Crystal & Space group & System & Theory & Remark & Result \\
\hline
In₃Cu₂Ti₃ & P-62m & +1.6% equibiaxial strain in (0001), other strain components zero & DFT-HSE06 & - & net moment 0.12 μB/atom \\
C₄H₁₂Br₄FeP & F-43m & - & TASK & - & net moment 0.23 μB/atom \\
AgF₂ (silver(II) fluoride) & Cmce & +1.5% equibiaxial strain in (010), other strain components zero & TM & - & density of states within about 0.2 eV of the Fermi level 0.538 states/eV per atom \\
Y5ZrZn6 & Immm & - & DFT-HSE06 & doubtful: it includes the strain energy of another functional's geometry & energy of formation -0.35 eV/atom \\